{"compound": "Ti4GeC2Sb", "space_group": "P-6m2", "method": "DFT (r2SCAN)", "density of states within about 0.2 eV of the Fermi level [states/eV per atom]": 0.531}